Relaxed structures from a DFT study of C on Sb's site at the Ga core of the 90° Shockley partial in GaSb (F-43m)

They can include metastable forms and reference structures, such as a clean host or a free molecule. Learned potentials proposed many of the starting structures, and made any amorphous part.

The host after the guest has left (288 Ga and 288 Sb atoms), relaxed in r2SCAN:
576
Lattice="21.2393 -21.3152 0.0118 23.7565 21.3152 -0.032 0 0 17.3492" pbc="T T T"
Sb 22.115 -18.209 0.026
Ga 24.585 -17.304 0.03
Sb 16.961 -14.657 0.017
Sb 24.478 -14.649 0.019
Ga 19.468 -13.763 0.022
Ga 26.939 -13.708 0.013
Sb 11.878 -11.114 0.023
Sb 19.438 -11.098 0.014
Sb 26.91 -11.07 0.005
Ga 21.946 -10.211 0.012
Sb 21.985 -7.55 0.009
Sb 29.417 -7.553 -0.004
Ga 16.979 -6.676 0.004
Ga 24.493 -6.652 0.007
Ga 31.912 -6.703 0.014
Ga 9.319 -6.623 0.023
Sb 31.952 -4.064 0.006
Sb 17.113 -4.011 -0.003
Sb 24.617 -3.992 0.006
Sb 9.241 -3.946 0.032
Ga 4.155 -3.105 0.028
Ga 19.666 -3.122 0.002
Ga 27.132 -3.09 0.005
Sb 20.021 -0.474 0.005
Sb 41.348 -0.471 -0.014
Ga 1.249 0.451 0.047
Ga 22.549 0.455 0.011
Ga 15.509 0.697 0.025
Sb 38.33 3.033 0.003
Sb 8.25 3.126 0.005
Sb 22.855 3.103 -0.003
Ga 33.074 3.912 0.029
Ga 25.388 4.009 0.003
Ga 40.821 3.994 -0.001
Sb 33.091 6.602 0
Sb 18.048 6.687 -0.009
Sb 25.502 6.667 -0.001
Ga 28.03 7.544 0.006
Ga 35.627 7.502 -0.005
Ga 20.544 7.565 -0.01
Sb 13.119 10.206 -0.012
Sb 20.567 10.212 -0.006
Sb 28.066 10.211 0
Ga 15.618 11.029 -0.004
Ga 23.058 11.109 -0.01
Ga 30.586 11.096 0.01
Sb 15.6 13.65 0.014
Sb 23.023 13.764 -0.012
Sb 30.567 13.772 -0.001
Ga 18.052 14.599 -0.023
Ga 25.517 14.655 -0.01
Sb 25.417 17.312 -0.014
Ga 20.403 18.187 -0.016
Ga 34.453 -3.282 0.12
Sb 3.799 -0.447 0.124
Ga 8.732 0.473 0.128
Sb 34.903 -0.692 0.47
Ga 11.97 0.729 1.856
Sb 13.206 -3.91 2.039
Sb 37.502 -0.644 2.046
Ga 13.16 -6.602 2.114
Ga 15.816 -3.126 2.132
Ga 26.338 0.451 2.148
Ga 42.536 0.46 2.148
Sb 11.769 3.32 2.103
Ga 9.391 7.626 2.111
Sb 21.656 17.285 2.149
Sb 18.376 -18.205 2.188
Ga 20.861 -17.299 2.194
Sb 20.744 -14.646 2.186
Sb 28.175 -14.605 2.168
Ga 15.644 -13.817 2.187
Ga 23.233 -13.752 2.185
Sb 15.646 -11.124 2.178
Sb 23.199 -11.097 2.177
Sb 30.613 -11.069 2.152
Ga 33.11 -10.254 2.167
Ga 10.616 -10.193 2.198
Ga 18.168 -10.226 2.186
Ga 25.686 -10.19 2.179
Sb 18.214 -7.55 2.189
Sb 33.101 -7.633 2.177
Sb 10.623 -7.492 2.191
Sb 25.722 -7.54 2.174
Ga 35.603 -6.869 2.208
Ga 20.742 -6.668 2.18
Ga 28.216 -6.646 2.168
Sb 5.465 -3.966 2.204
Sb 20.874 -4.003 2.185
Sb 28.322 -3.995 2.174
Ga 37.979 -3.248 2.159
Ga 23.408 -3.095 2.177
Ga 30.83 -3.134 2.19
Ga 7.972 -3.018 2.237
Sb 16.272 -0.475 2.221
Sb 31.088 -0.481 2.196
Sb 23.761 -0.448 2.171
Ga 18.827 0.453 2.155
Sb 34.269 3.002 2.229
Sb 4.59 3.105 2.187
Sb 19.122 3.1 2.159
Sb 26.642 3.103 2.158
Ga 36.921 3.826 2.164
Ga 29.22 3.949 2.175
Ga 21.638 4.004 2.159
Ga 7.015 4.076 2.152
Ga 14.272 4.116 2.183
Sb 36.877 6.543 2.16
Sb 29.295 6.628 2.164
Sb 14.328 6.739 2.16
Sb 21.753 6.659 2.16
Ga 31.841 7.487 2.194
Ga 16.832 7.554 2.168
Ga 24.26 7.561 2.164
Sb 16.844 10.186 2.176
Sb 24.302 10.221 2.162
Sb 31.861 10.185 2.175
Ga 19.322 11.089 2.162
Ga 26.811 11.114 2.164
Sb 19.285 13.736 2.159
Sb 26.79 13.779 2.162
Ga 21.761 14.635 2.156
Ga 29.3 14.68 2.17
Ga 24.123 18.19 2.151
Sb 23.799 20.85 2.163
Sb 35.579 -4.271 2.266
Ga 5.114 0.468 2.268
Sb 7.73 -0.346 2.439
Ga 33.547 0.424 2.404
Sb 12.632 -0.457 4.113
Ga 38.749 0.396 4.215
Sb 16.962 -14.67 4.349
Sb 19.444 -11.11 4.347
Sb 26.914 -11.091 4.344
Ga 14.386 -10.189 4.338
Ga 21.95 -10.217 4.345
Ga 29.392 -10.193 4.328
Sb 21.995 -7.557 4.341
Sb 29.412 -7.559 4.337
Sb 14.405 -7.492 4.319
Ga 31.904 -6.713 4.342
Ga 16.948 -6.631 4.349
Ga 24.498 -6.648 4.341
Sb 39.214 -4.055 4.348
Sb 24.63 -3.995 4.337
Ga 12.022 -3.082 4.266
Ga 19.611 -3.099 4.337
Ga 27.141 -3.088 4.35
Sb 34.925 -0.693 4.315
Sb 41.319 -0.462 4.287
Ga 1.262 0.459 4.339
Ga 22.498 0.454 4.329
Sb 38.305 3.046 4.322
Sb 15.433 3.126 4.316
Sb 22.854 3.101 4.323
Ga 17.935 3.999 4.334
Ga 25.393 4.001 4.323
Ga 40.811 3.981 4.315
Ga 10.594 4.205 4.339
Sb 18.03 6.646 4.335
Sb 25.509 6.666 4.324
Sb 10.627 6.811 4.284
Ga 20.525 7.541 4.329
Ga 35.622 7.48 4.338
Ga 13.12 7.618 4.335
Ga 28.038 7.551 4.326
Sb 13.119 10.238 4.333
Sb 20.557 10.191 4.326
Sb 28.081 10.225 4.326
Ga 23.047 11.095 4.33
Ga 30.606 11.124 4.336
Sb 23.012 13.749 4.326
Sb 30.609 13.814 4.333
Ga 18.054 14.617 4.334
Ga 25.503 14.641 4.327
Sb 25.391 17.297 4.323
Ga 20.417 18.202 4.314
Sb 22.123 -18.204 4.36
Ga 24.593 -17.296 4.367
Sb 24.478 -14.645 4.354
Ga 19.468 -13.772 4.352
Ga 26.95 -13.738 4.353
Sb 11.876 -11.131 4.359
Ga 9.374 -6.538 4.37
Sb 31.927 -4.086 4.376
Sb 17.036 -3.951 4.358
Sb 9.374 -3.825 4.381
Ga 34.398 -3.252 4.401
Ga 4.118 -3.116 4.359
Sb 3.78 -0.454 4.365
Sb 19.926 -0.445 4.379
Sb 27.482 -0.448 4.35
Ga 15.119 0.487 4.401
Sb 30.437 3.044 4.369
Sb 8.17 3.24 4.365
Ga 33.046 3.869 4.427
Sb 33.088 6.571 4.387
Ga 15.622 11.05 4.355
Sb 15.604 13.67 4.378
Ga 30.037 0.386 4.477
Ga 8.784 0.682 4.744
Ga 11.021 0.683 5.84
Sb 11.803 3.173 6.413
Sb 18.355 -18.215 6.521
Ga 20.846 -17.312 6.527
Sb 20.737 -14.655 6.523
Sb 28.174 -14.594 6.538
Ga 15.68 -13.778 6.515
Ga 23.228 -13.759 6.524
Sb 15.663 -11.1 6.502
Sb 23.194 -11.102 6.516
Sb 30.622 -11.058 6.498
Ga 10.615 -10.196 6.527
Ga 18.182 -10.216 6.509
Ga 25.681 -10.192 6.509
Ga 33.115 -10.217 6.51
Sb 33.114 -7.593 6.516
Sb 10.624 -7.497 6.534
Sb 18.223 -7.549 6.499
Sb 25.72 -7.542 6.509
Ga 20.746 -6.666 6.501
Ga 13.158 -6.591 6.51
Ga 28.214 -6.642 6.505
Sb 5.421 -4.013 6.521
Sb 20.871 -4.006 6.49
Sb 28.326 -4 6.516
Sb 13.206 -3.896 6.514
Ga 7.907 -3.057 6.535
Ga 23.4 -3.1 6.495
Ga 37.983 -3.136 6.506
Ga 15.795 -3.027 6.549
Ga 30.793 -3.026 6.518
Sb 23.716 -0.451 6.485
Sb 31.483 -0.491 6.508
Sb 37.711 -0.484 6.463
Ga 26.235 0.466 6.48
Ga 42.546 0.45 6.458
Sb 4.573 3.118 6.533
Sb 19.122 3.087 6.502
Sb 26.613 3.111 6.499
Ga 36.994 3.923 6.515
Ga 14.281 4.044 6.493
Ga 21.637 3.99 6.492
Ga 29.176 3.996 6.506
Sb 21.753 6.65 6.495
Sb 36.93 6.608 6.504
Sb 14.323 6.682 6.486
Sb 29.272 6.66 6.505
Ga 16.816 7.539 6.506
Ga 24.261 7.545 6.494
Ga 31.815 7.519 6.527
Ga 9.399 7.63 6.474
Sb 16.843 10.175 6.519
Sb 24.298 10.204 6.495
Sb 31.853 10.204 6.512
Ga 19.327 11.071 6.496
Ga 26.805 11.09 6.497
Sb 19.298 13.714 6.488
Sb 26.772 13.752 6.494
Ga 21.766 14.643 6.495
Ga 29.276 14.642 6.497
Sb 21.663 17.297 6.487
Ga 24.133 18.203 6.495
Sb 23.848 20.868 6.495
Ga 35.602 -6.766 6.552
Sb 35.58 -4.144 6.579
Sb 7.326 -0.438 6.644
Ga 18.663 0.45 6.563
Ga 4.849 0.458 6.583
Sb 34.468 2.984 6.581
Ga 7.007 4.087 6.557
Sb 16.057 -0.362 6.718
Ga 35.094 0.355 6.728
Sb 11.032 -0.423 8.29
Ga 29.99 0.386 8.477
Sb 39.217 -4.096 8.646
Ga 11.697 -3.023 8.576
Sb 20.008 -0.471 8.646
Sb 27.435 -0.446 8.638
Ga 38.94 0.423 8.58
Ga 22.522 0.457 8.645
Ga 10.662 4.118 8.594
Sb 10.635 6.742 8.621
Ga 13.118 7.588 8.649
Sb 13.12 10.21 8.649
Sb 22.108 -18.21 8.703
Ga 24.573 -17.302 8.706
Sb 16.965 -14.653 8.689
Sb 24.476 -14.646 8.695
Ga 19.472 -13.763 8.692
Ga 26.937 -13.704 8.692
Sb 11.871 -11.125 8.698
Sb 19.439 -11.101 8.683
Sb 26.913 -11.064 8.682
Ga 14.393 -10.222 8.674
Ga 21.945 -10.211 8.682
Ga 29.396 -10.173 8.664
Sb 21.98 -7.553 8.675
Sb 14.439 -7.54 8.652
Sb 29.423 -7.538 8.673
Ga 16.974 -6.665 8.67
Ga 24.485 -6.653 8.674
Ga 31.918 -6.683 8.684
Ga 9.296 -6.639 8.7
Sb 9.203 -3.972 8.71
Sb 17.099 -4 8.658
Sb 24.601 -3.998 8.671
Sb 31.952 -4.044 8.677
Ga 4.147 -3.108 8.706
Ga 19.651 -3.118 8.664
Ga 27.106 -3.087 8.661
Sb 41.426 -0.47 8.659
Ga 1.256 0.452 8.739
Sb 30.418 3.04 8.654
Sb 38.34 3.042 8.675
Sb 8.254 3.117 8.682
Sb 22.853 3.103 8.664
Sb 15.516 3.24 8.673
Ga 33.031 3.851 8.696
Ga 25.383 4.005 8.666
Ga 40.831 4.002 8.668
Ga 17.996 4.064 8.666
Sb 33.082 6.561 8.68
Sb 18.067 6.693 8.67
Sb 25.498 6.664 8.67
Ga 28.023 7.542 8.677
Ga 35.609 7.488 8.663
Ga 20.554 7.572 8.665
Sb 20.575 10.216 8.668
Sb 28.058 10.206 8.674
Ga 15.61 11.064 8.684
Ga 23.064 11.109 8.665
Ga 30.578 11.083 8.683
Sb 15.587 13.695 8.711
Sb 23.025 13.762 8.663
Sb 30.55 13.755 8.674
Ga 18.06 14.585 8.653
Ga 25.516 14.652 8.666
Sb 25.412 17.308 8.664
Ga 20.414 18.179 8.662
Ga 34.457 -3.28 8.806
Sb 3.79 -0.451 8.806
Ga 8.565 0.439 8.796
Ga 14.926 0.685 8.987
Sb 34.931 -0.696 9.25
Ga 12.654 0.684 10.033
Sb 37.573 -0.646 10.571
Sb 13.224 -3.871 10.69
Sb 11.871 3.172 10.717
Sb 28.177 -14.612 10.841
Sb 30.617 -11.073 10.821
Ga 33.119 -10.264 10.829
Sb 18.211 -7.56 10.849
Sb 33.112 -7.646 10.832
Sb 25.71 -7.541 10.844
Ga 20.736 -6.674 10.846
Ga 13.166 -6.567 10.778
Ga 28.202 -6.647 10.837
Sb 20.863 -4.011 10.844
Sb 28.296 -3.998 10.832
Ga 38.001 -3.25 10.822
Ga 15.85 -3.06 10.802
Ga 23.389 -3.1 10.838
Ga 30.797 -3.131 10.85
Sb 31.008 -0.472 10.766
Sb 16.422 -0.444 10.847
Sb 23.704 -0.449 10.826
Ga 18.911 0.447 10.842
Ga 26.232 0.467 10.8
Ga 42.552 0.467 10.842
Sb 19.155 3.099 10.829
Sb 26.621 3.109 10.836
Ga 36.915 3.829 10.83
Ga 21.652 4.006 10.836
Ga 29.199 3.966 10.834
Ga 7.008 4.064 10.812
Ga 14.277 4.172 10.793
Sb 36.87 6.544 10.828
Sb 29.285 6.64 10.842
Sb 21.764 6.66 10.835
Sb 14.35 6.776 10.834
Ga 9.396 7.621 10.776
Ga 16.849 7.574 10.835
Ga 24.266 7.563 10.838
Sb 16.857 10.201 10.845
Sb 24.304 10.221 10.837
Sb 31.863 10.184 10.847
Ga 19.335 11.096 10.838
Ga 26.81 11.113 10.84
Sb 19.296 13.738 10.836
Sb 26.787 13.776 10.839
Ga 21.771 14.637 10.834
Ga 29.294 14.674 10.846
Sb 21.665 17.287 10.828
Ga 24.132 18.192 10.834
Sb 18.381 -18.202 10.861
Ga 20.865 -17.298 10.872
Sb 20.743 -14.645 10.86
Ga 15.641 -13.82 10.858
Ga 23.231 -13.753 10.859
Sb 15.642 -11.128 10.851
Sb 23.193 -11.098 10.85
Ga 10.617 -10.183 10.868
Ga 18.166 -10.233 10.853
Ga 25.679 -10.191 10.852
Sb 10.631 -7.482 10.86
Ga 35.593 -6.811 10.923
Sb 5.455 -3.976 10.882
Ga 7.957 -3.032 10.922
Sb 34.262 2.978 10.922
Sb 4.581 3.102 10.861
Ga 31.836 7.485 10.86
Sb 23.816 20.853 10.867
Sb 35.564 -4.189 10.995
Ga 5.077 0.462 10.962
Sb 7.662 -0.369 11.129
Ga 33.487 0.409 11.171
Sb 12.686 -0.377 12.558
Ga 12.073 -2.98 12.91
Sb 41.246 -0.468 12.927
Ga 29.873 0.427 12.948
Ga 38.666 0.431 12.857
Sb 15.448 3.119 12.926
Ga 10.643 4.148 12.892
Sb 10.641 6.768 12.925
Sb 22.122 -18.208 13.042
Ga 24.591 -17.302 13.042
Sb 16.959 -14.665 13.023
Sb 24.471 -14.653 13.03
Ga 19.468 -13.772 13.025
Ga 26.943 -13.755 13.021
Sb 11.875 -11.125 13.029
Sb 19.439 -11.11 13.02
Sb 26.898 -11.111 13.015
Ga 14.385 -10.182 13.009
Ga 21.945 -10.22 13.019
Ga 29.376 -10.23 12.996
Sb 21.984 -7.561 13.013
Sb 29.373 -7.604 13.002
Sb 14.407 -7.484 12.982
Ga 31.876 -6.836 13.001
Ga 24.485 -6.654 13.011
Ga 16.958 -6.648 13.013
Ga 9.389 -6.516 13.036
Sb 31.868 -4.224 12.993
Sb 39.213 -4.061 13.019
Sb 17.059 -3.978 13.003
Sb 24.603 -3.999 13.006
Sb 9.417 -3.801 13.042
Ga 4.126 -3.117 13.043
Ga 19.63 -3.112 13.014
Ga 27.108 -3.097 13
Sb 20.033 -0.467 13.035
Sb 27.368 -0.446 12.997
Ga 15.171 0.461 12.964
Ga 22.556 0.458 13.026
Sb 22.863 3.109 13.007
Sb 30.421 3.053 13.031
Sb 38.309 3.077 12.985
Sb 8.193 3.232 13.015
Ga 17.938 3.995 12.985
Ga 25.393 4.015 13.004
Ga 40.828 3.988 12.987
Sb 18.042 6.642 12.997
Sb 25.512 6.677 13.005
Ga 20.532 7.542 13.002
Ga 35.62 7.486 13.007
Ga 13.117 7.624 12.994
Ga 28.039 7.564 13.003
Sb 13.115 10.24 13.007
Sb 20.563 10.192 13.002
Sb 28.086 10.236 13.005
Ga 15.622 11.038 13.021
Ga 23.052 11.096 13.006
Ga 30.611 11.136 13.005
Sb 23.018 13.751 13.005
Sb 30.621 13.827 13.004
Ga 18.055 14.609 13.008
Ga 25.508 14.643 13.006
Sb 25.398 17.299 13.005
Ga 20.412 18.197 12.986
Sb 3.795 -0.454 13.085
Ga 1.271 0.458 13.05
Ga 33.049 3.877 13.104
Sb 33.082 6.577 13.061
Sb 15.608 13.658 13.051
Ga 34.29 -3.3 13.157
Ga 8.769 0.666 13.389
Sb 33.785 -0.705 13.622
Ga 11.087 0.75 14.319
Sb 31.181 -0.664 14.965
Sb 37.69 -0.497 15.097
Ga 42.468 0.444 15.13
Sb 11.797 3.21 15.052
Ga 14.272 4.057 15.065
Sb 14.323 6.693 15.147
Ga 9.408 7.607 15.113
Sb 18.348 -18.214 15.198
Ga 20.844 -17.316 15.205
Sb 20.729 -14.658 15.2
Sb 28.178 -14.599 15.206
Ga 15.693 -13.762 15.191
Ga 23.221 -13.768 15.199
Sb 15.668 -11.088 15.174
Sb 23.182 -11.111 15.192
Sb 30.622 -11.079 15.162
Ga 10.621 -10.187 15.2
Ga 18.188 -10.213 15.187
Ga 25.669 -10.212 15.182
Ga 33.114 -10.239 15.191
Sb 25.694 -7.563 15.182
Sb 33.106 -7.618 15.197
Sb 10.635 -7.486 15.201
Sb 18.227 -7.549 15.176
Ga 35.599 -6.805 15.22
Ga 20.751 -6.669 15.183
Ga 28.187 -6.693 15.176
Ga 13.167 -6.576 15.173
Sb 28.25 -4.052 15.177
Sb 5.445 -4.003 15.197
Sb 20.881 -4.01 15.175
Sb 13.213 -3.877 15.166
Ga 30.746 -3.262 15.151
Ga 37.955 -3.16 15.166
Ga 7.944 -3.066 15.197
Ga 15.823 -3.118 15.205
Ga 23.409 -3.1 15.181
Sb 16.254 -0.464 15.176
Sb 23.741 -0.451 15.195
Ga 18.824 0.454 15.196
Ga 26.253 0.477 15.19
Sb 4.591 3.119 15.205
Sb 19.126 3.1 15.165
Sb 26.612 3.12 15.18
Ga 21.645 4 15.174
Ga 29.171 3.998 15.174
Ga 37.029 3.966 15.195
Ga 7.027 4.084 15.204
Sb 36.943 6.638 15.174
Sb 21.758 6.656 15.173
Sb 29.277 6.665 15.179
Ga 16.823 7.53 15.16
Ga 31.815 7.538 15.198
Ga 24.266 7.553 15.174
Sb 16.85 10.161 15.18
Sb 24.303 10.211 15.174
Sb 31.856 10.22 15.183
Ga 19.327 11.074 15.169
Ga 26.811 11.099 15.175
Sb 19.298 13.719 15.167
Sb 26.783 13.761 15.172
Ga 21.765 14.647 15.168
Ga 29.29 14.65 15.17
Sb 21.659 17.303 15.164
Ga 24.13 18.206 15.17
Sb 23.795 20.866 15.167
Sb 35.564 -4.183 15.264
Ga 4.918 0.467 15.287
Sb 34.507 3.046 15.263
Sb 7.423 -0.438 15.364
Ga 35.233 0.463 15.47
Sb 11.343 -0.357 16.916
Ga 10.634 4.154 17.224
Ga 14.399 -10.214 17.349
Ga 29.397 -10.19 17.332
Sb 14.439 -7.532 17.323
Sb 39.201 -4.076 17.323
Ga 11.752 -3.012 17.272
Sb 27.549 -0.451 17.287
Ga 30.144 0.441 17.274
Ga 38.82 0.379 17.321
Sb 30.471 3.088 17.312
Sb 15.439 3.287 17.314
Ga 17.985 4.053 17.334
Sb 10.63 6.767 17.289
Ga 13.12 7.583 17.32
